First-principles data

At the DFT (PBEsol) level, the (10-10) surface of TaN (P63/mmc) (10.0 Å film) shows a surface energy of 2.43 J m-2.